bare Cu(111), tricarbonyl(trimethylenemethane)ruthenium adsorbed on a full inhibitor layer of thiophene (bound by thiophene → C4H3S* + ½ H2; 4.7 per nm²), 1.48 nm² cell
functional: optB88-vdW//r2SCAN+rVV10
remark: not checked against measurements
molecular ΔE_ads (negative for binding): -0.61 eV

bare W(110) surface, reaction [C2H5S]* + Hf(NMe2)4 → NMe2* + [C2H5S]Hf(NMe2)3 (Hf(NMe2)4 = tetrakis(dimethylamido)hafnium) at a full inhibitor layer of diethyl disulfide (bound by Et2S2 → 2 C2H5S*; 2.7 per nm²), supercell area of 1.48 nm²
functional: rev-vdW-DF2//r2SCAN+rVV10
remark: not checked against measurements
final-state energy with products adsorbed, relative to reactants at infinite separation: 0.88 eV
overall reaction energy, separated reactants to separated products: 0.86 eV

a-SiO₂ with an OH site density of 4.1 sites/nm², reaction O-H* + MoO2Cl2 → O-MoO2Cl* + HCl at a full inhibitor layer of (dimethylamino)dimethyl(octyl)silane (bound by SiMe2(nOct)(NMe2) + H* → SiC10H23* + C2H7N; 2.8 per nm²), supercell area of 1.45 nm²
functional: r2SCAN+rVV10
remark: an unconfirmed saddle; one patch of a glass that a learned potential made; the slab has a lower form
H–Cl distance between the reacting atoms in the transition state: 1.48 Å
Mo–O distance between the reacting atoms in the transition state: 2.02 Å
O–H distance between the reacting atoms in the transition state: 1.33 Å
Mo–Cl distance between the reacting atoms in the transition state: 2.72 Å

bare TiN(100), inhibitor layer of CF3C2H4SH (bound by CF3C2H4SH → C3H4SF3* + ½ H2), 1.78 nm² cell, 0.6 molecules per nm²
functional: r2SCAN+rVV10
mean d(F-Ti) of the bonds to the surface: 2.46 Å
mean d(S-Ti) of the bonds to the surface: 2.46 Å
average Bader partial charge of the largest surface-bound fragment of a molecule: -0.70 e
change in cell dipole moment relative to the uninhibited surface, positive with the positive end outward: -0.14 e Å

amorphous MoO3 with 4.1 OH per nm² (a model of molybdenum's native oxide), carrying the product of O-H* + MoO2(acac)2 → O-MoO2(acac)* + Hacac, H2 adsorbed, at a gas pressure of 10 Pa, in a 1.46 nm² simulation cell
functional: transition-state theory on HSE06-D3(BJ)//r2SCAN+rVV10
remark: not checked against measurements; one patch of a glass that a learned potential made; the precursor's own reaction is doubtful
common logarithm of the fraction of sites occupied by the intact molecule at equilibrium at 250 °C, disregarding reactions: -6.9

a-HfO₂ with an OH site density of 6.7 sites/nm², reaction Mo(cht)(CO)3 → Mo(cht)(CO)2* + CO (Mo(cht)(CO)3 = tricarbonyl(cycloheptatriene)molybdenum), supercell area of 1.19 nm²
functional: optB88-vdW//r2SCAN+rVV10
remark: r2SCAN+rVV10 missed its lab check on barriers; one patch of a glass that a learned potential made; the saddle may be that of another motion
reaction barrier from the adsorbed state: 1.74 eV
ΔE‡ relative to the separated reactants: 0.44 eV

bare Ru(0001) surface, tris(acetylacetonato)rhodium adsorbed on a full inhibitor layer of (dimethylamino)trimethylsilane (bound by SiMe3(NMe2) → SiC5H14N* + ½ H2; 1.9 per nm²), less one molecule per cell,, at a gas pressure of 10 Pa, in a 1.57 nm² simulation cell
functional: transition-state theory on optB88-vdW//r2SCAN+rVV10
remark: not checked against measurements; with estimated vibrations
common logarithm of the fraction of sites occupied by the intact molecule at equilibrium at 250 °C, disregarding reactions: -1.2

Si(100)-2×1 fully covered by H–Si–Si–NH₂ dimers with the same orientation along the row, MoO2Cl2 adsorbed, supercell area of 1.18 nm²
functional: r2SCAN+rVV10
supercell dipole moment change due to adsorption, positive when the positive end points to the vacuum: -0.75 e Å
vibrational zero-point term in the adsorption energy: 0.10 eV
entropy change upon adsorption within the harmonic approximation, T = 250 °C, p = 1 bar: -208 J/(mol K)

β-Si3N4(0001) with 6.0 OH and 6.0 NH per nm², carrying the product of O-H* + Ru(cymene)(chd) → O-Ru(cymene)(chd·H)*, reaction Ru(cymene)(chd·H)* + H2 → RuH(cymene)* + chd·H2, supercell area of 1.50 nm²
functional: r2SCAN+rVV10
remark: the slab has a lower form
length of the new Ru-H bond in the product: 1.61 Å

bare Mo(110) surface, MoF6 adsorbed on a full inhibitor layer of trimethoxy(propyl)silane (bound by Si(nPr)(OMe)3 → SiC5H13O2* + CH2O* + ½ H2; 2.0 per nm²), at a gas pressure of 10 Pa, in a 1.54 nm² simulation cell
functional: transition-state theory on optB88-vdW//r2SCAN+rVV10
remark: not checked against measurements; it binds more strongly between the inhibitors; the adsorbed precursor is ionized, so this holds only at about one per cell; with estimated vibrations
common logarithm of the fraction of sites occupied by the intact molecule at equilibrium at 400 °C, disregarding reactions: 0.0

bare Rh(111) surface, reaction [C6H6N]* + Ru(tmm)(CO)3 → [C6H6N]Ru(tmm)(CO)2* + CO (Ru(tmm)(CO)3 = tricarbonyl(trimethylenemethane)ruthenium) at a full inhibitor layer of aniline (bound by aniline → C6H6N* + ½ H2; 3.0 per nm²), supercell area of 0.99 nm²
functional: r2SCAN+rVV10
remark: not checked against measurements; r2SCAN+rVV10's magnetism here may be an artefact
final-state energy with products adsorbed, relative to reactants at infinite separation: 0.37 eV
overall reaction energy, separated reactants to separated products: 0.74 eV

Si₀.₅Ge₀.₅(100) surface in which each Si–Ge dimer has OH on Si and H on Ge, with the OH alternating between the two sides of the row, reaction Ge-H* + MoCl5 → Ge-MoCl4* + HCl at a full inhibitor layer of (dimethylamino)trimethylsilane (bound by SiMe3(NMe2) + H* → SiC3H9* + C2H7N; 3.3 per nm²), supercell area of 1.22 nm²
functional: r2SCAN+rVV10
remark: not checked against measurements; an electron may have moved between the precursor and the surface; from a constrained structure, not a true saddle; one random arrangement of the alloy
ΔE‡ relative to the separated reactants: 3.26 eV
reaction barrier from the adsorbed state: 4.01 eV
inhibitor-induced shift in transition-state energy (inhibited minus uninhibited surface, each at its best site): 4.08 eV